Relaxed structures from a DFT study of NbN (Fm-3m); in tension along [221]

They can include metastable forms, forms that only their symmetry keeps from distorting, and reference structures, such as a clean host or a free molecule. Many lattices were held, and may come from another functional.

The crystal (NbN), relaxed in r2SCAN with its tensile strain held at 1% and its other strains free:
{"group": "C2/m", "cell": {"a": 5.391, "b": 3.102, "c": 3.144, "beta": 125.11}, "sites": [["N", "2d", 0, 0.5, 0.5], ["Nb", "2a", 0, 0, 0]]}

The crystal (NbN), relaxed in r2SCAN with its tensile strain held at 2.5% and its other strains free:
{"group": "C2/m", "cell": {"a": 5.373, "b": 3.078, "c": 3.18, "beta": 124.86}, "sites": [["N", "2d", 0, 0.5, 0.5], ["Nb", "2a", 0, 0, 0]]}

The crystal (NbN), relaxed in r2SCAN with its tensile strain held at 5% and its other strains free:
{"group": "C2/m", "cell": {"a": 5.346, "b": 3.041, "c": 3.243, "beta": 124.59}, "sites": [["N", "2d", 0, 0.5, 0.5], ["Nb", "2a", 0, 0, 0]]}

The crystal (NbN), relaxed in r2SCAN with its tensile strain held at 10% and its other strains free:
{"group": "C2/m", "cell": {"a": 5.456, "b": 2.905, "c": 3.434, "beta": 126.98}, "sites": [["N", "2d", 0, 0.5, 0.5], ["Nb", "2a", 0, 0, 0]]}

The crystal (NbN), relaxed in r2SCAN with its tensile strain held at 6.25% and its other strains free:
{"group": "C2/m", "cell": {"a": 5.344, "b": 3.019, "c": 3.279, "beta": 124.68}, "sites": [["N", "2d", 0, 0.5, 0.5], ["Nb", "2a", 0, 0, 0]]}

The crystal (NbN), relaxed in r2SCAN with its tensile strain held at 8.75% and its other strains free:
{"group": "C2/m", "cell": {"a": 5.367, "b": 2.961, "c": 3.364, "beta": 125.39}, "sites": [["N", "2d", 0, 0.5, 0.5], ["Nb", "2a", 0, 0, 0]]}

The crystal (NbN), relaxed in r2SCAN with its tensile strain held at 8.12% and its other strains free:
{"group": "C2/m", "cell": {"a": 5.355, "b": 2.979, "c": 3.34, "beta": 125.09}, "sites": [["N", "2d", 0, 0.5, 0.5], ["Nb", "2a", 0, 0, 0]]}

The crystal (NbN), relaxed in r2SCAN with its tensile strain held at 7.5% and its other strains free:
{"group": "C2/m", "cell": {"a": 5.346, "b": 2.995, "c": 3.318, "beta": 124.87}, "sites": [["N", "2d", 0, 0.5, 0.5], ["Nb", "2a", 0, 0, 0]]}

The crystal (NbN), relaxed in PBEsol with its tensile strain held at 1% and its other strains free:
{"group": "C2/m", "cell": {"a": 5.355, "b": 3.08, "c": 3.122, "beta": 125.12}, "sites": [["N", "2d", 0, 0.5, 0.5], ["Nb", "2a", 0, 0, 0]]}

The crystal (NbN), relaxed in PBEsol with its tensile strain held at 2.5% and its other strains free:
{"group": "C2/m", "cell": {"a": 5.336, "b": 3.057, "c": 3.158, "beta": 124.86}, "sites": [["N", "2d", 0, 0.5, 0.5], ["Nb", "2a", 0, 0, 0]]}

The crystal (NbN), relaxed in PBEsol with its tensile strain held at 5% and its other strains free:
{"group": "C2/m", "cell": {"a": 5.309, "b": 3.021, "c": 3.22, "beta": 124.56}, "sites": [["N", "2d", 0, 0.5, 0.5], ["Nb", "2a", 0, 0, 0]]}

The crystal (NbN), relaxed in PBEsol with its tensile strain held at 7.5% and its other strains free:
{"group": "C2/m", "cell": {"a": 5.302, "b": 2.979, "c": 3.291, "beta": 124.67}, "sites": [["N", "2d", 0, 0.5, 0.5], ["Nb", "2a", 0, 0, 0]]}

The crystal (NbN), relaxed in PBEsol with its tensile strain held at 10% and its other strains free:
{"group": "C2/m", "cell": {"a": 5.339, "b": 2.917, "c": 3.378, "beta": 125.54}, "sites": [["N", "2d", 0, 0.5, 0.5], ["Nb", "2a", 0, 0, 0]]}

The crystal (NbN), relaxed in PBEsol with its tensile strain held at 12.5% and its other strains free:
{"group": "C2/m", "cell": {"a": 5.397, "b": 2.863, "c": 3.474, "beta": 126.78}, "sites": [["N", "2d", 0, 0.5, 0.5], ["Nb", "2a", 0, 0, 0]]}

The crystal (NbN), relaxed in PBEsol with its tensile strain held at 11.25% and its other strains free:
{"group": "C2/m", "cell": {"a": 5.387, "b": 2.88, "c": 3.433, "beta": 126.48}, "sites": [["N", "2d", 0, 0.5, 0.5], ["Nb", "2a", 0, 0, 0]]}

The crystal (NbN), relaxed in PBEsol with its tensile strain held at 15% and its other strains free:
{"group": "C2/m", "cell": {"a": 5.399, "b": 2.836, "c": 3.548, "beta": 127.07}, "sites": [["N", "2d", 0, 0.5, 0.5], ["Nb", "2a", 0, 0, 0]]}

The crystal (NbN), relaxed in PBEsol with its tensile strain held at 17.5% and its other strains free:
{"group": "C2/m", "cell": {"a": 5.39, "b": 2.822, "c": 3.619, "beta": 127.23}, "sites": [["N", "2d", 0, 0.5, 0.5], ["Nb", "2a", 0, 0, 0]]}

The crystal (NbN), relaxed in PBEsol with its tensile strain held at 20% and its other strains free:
{"group": "C2/m", "cell": {"a": 5.382, "b": 2.813, "c": 3.69, "beta": 127.43}, "sites": [["N", "2d", 0, 0.5, 0.5], ["Nb", "2a", 0, 0, 0]]}

The crystal (NbN), relaxed in PBEsol with its tensile strain held at 22.5% and its other strains free:
{"group": "C2/m", "cell": {"a": 5.365, "b": 2.812, "c": 3.759, "beta": 127.54}, "sites": [["N", "2d", 0, 0.5, 0.5], ["Nb", "2a", 0, 0, 0]]}

The crystal (NbN), relaxed in PBEsol with its tensile strain held at 25% and its other strains free:
{"group": "C2/m", "cell": {"a": 5.362, "b": 2.811, "c": 3.833, "beta": 127.88}, "sites": [["N", "2d", 0, 0.5, 0.5], ["Nb", "2a", 0, 0, 0]]}

The crystal (NbN), relaxed in PBEsol with its tensile strain held at 27.5% and its other strains free:
{"group": "C2/m", "cell": {"a": 5.357, "b": 2.815, "c": 3.907, "beta": 128.22}, "sites": [["N", "2d", 0, 0.5, 0.5], ["Nb", "2a", 0, 0, 0]]}

The crystal (NbN), relaxed in PBEsol with its tensile strain held at 30% and its other strains free:
{"group": "C2/m", "cell": {"a": 5.367, "b": 2.819, "c": 3.985, "beta": 128.79}, "sites": [["N", "2d", 0, 0.5, 0.5], ["Nb", "2a", 0, 0, 0]]}

The crystal (NbN), relaxed in PBEsol with its tensile strain held at 35% and its other strains free:
{"group": "C2/m", "cell": {"a": 5.428, "b": 2.83, "c": 4.156, "beta": 130.51}, "sites": [["N", "2d", 0, 0.5, 0.5], ["Nb", "2a", 0, 0, 0]]}

The crystal (NbN), relaxed in PBEsol with its tensile strain held at 37.5% and its other strains free:
{"group": "C2/m", "cell": {"a": 5.454, "b": 2.834, "c": 4.157, "beta": 129.88}, "sites": [["N", "2a", 0, 0, 0], ["Nb", "2c", 0, 0, 0.5]]}

The crystal (NbN), relaxed in PBEsol with its tensile strain held at 40% and its other strains free:
{"group": "C2/m", "cell": {"a": 5.473, "b": 2.839, "c": 4.137, "beta": 128.89}, "sites": [["N", "2a", 0, 0, 0], ["Nb", "2c", 0, 0, 0.5]]}

The crystal (NbN), relaxed in PBEsol with its tensile strain held at 32.5% and its other strains free:
{"group": "C2/m", "cell": {"a": 5.392, "b": 2.823, "c": 4.07, "beta": 129.61}, "sites": [["N", "2d", 0, 0.5, 0.5], ["Nb", "2a", 0, 0, 0]]}

The crystal (NbN), relaxed in RPBE with its tensile strain held at 1% and its other strains free:
{"group": "C2/m", "cell": {"a": 5.429, "b": 3.124, "c": 3.166, "beta": 125.12}, "sites": [["N", "2d", 0, 0.5, 0.5], ["Nb", "2a", 0, 0, 0]]}

The crystal (NbN), relaxed in RPBE with its tensile strain held at 2.5% and its other strains free:
{"group": "C2/m", "cell": {"a": 5.411, "b": 3.101, "c": 3.202, "beta": 124.87}, "sites": [["N", "2d", 0, 0.5, 0.5], ["Nb", "2a", 0, 0, 0]]}

The crystal (NbN), relaxed in RPBE with its tensile strain held at 5% and its other strains free:
{"group": "C2/m", "cell": {"a": 5.385, "b": 3.064, "c": 3.266, "beta": 124.62}, "sites": [["N", "2d", 0, 0.5, 0.5], ["Nb", "2a", 0, 0, 0]]}

The crystal (NbN), relaxed in RPBE with its tensile strain held at 7.5% and its other strains free:
{"group": "C2/m", "cell": {"a": 5.378, "b": 3.023, "c": 3.339, "beta": 124.76}, "sites": [["N", "2d", 0, 0.5, 0.5], ["Nb", "2a", 0, 0, 0]]}

The crystal (NbN), relaxed in RPBE with its tensile strain held at 10% and its other strains free:
{"group": "C2/m", "cell": {"a": 5.425, "b": 2.957, "c": 3.432, "beta": 125.87}, "sites": [["N", "2d", 0, 0.5, 0.5], ["Nb", "2a", 0, 0, 0]]}

The crystal (NbN), relaxed in RPBE with its tensile strain held at 12.5% and its other strains free:
{"group": "C2/m", "cell": {"a": 5.481, "b": 2.905, "c": 3.529, "beta": 127.08}, "sites": [["N", "2d", 0, 0.5, 0.5], ["Nb", "2a", 0, 0, 0]]}

The crystal (NbN), relaxed in RPBE with its tensile strain held at 11.25% and its other strains free:
{"group": "C2/m", "cell": {"a": 5.474, "b": 2.922, "c": 3.488, "beta": 126.81}, "sites": [["N", "2d", 0, 0.5, 0.5], ["Nb", "2a", 0, 0, 0]]}

The crystal (NbN), relaxed in RPBE with its tensile strain held at 10.63% and its other strains free:
{"group": "C2/m", "cell": {"a": 5.456, "b": 2.937, "c": 3.463, "beta": 126.45}, "sites": [["N", "2d", 0, 0.5, 0.5], ["Nb", "2a", 0, 0, 0]]}

The crystal (NbN), relaxed in RPBE with its tensile strain held at 8.75% and its other strains free:
{"group": "C2/m", "cell": {"a": 5.392, "b": 2.993, "c": 3.382, "beta": 125.17}, "sites": [["N", "2d", 0, 0.5, 0.5], ["Nb", "2a", 0, 0, 0]]}
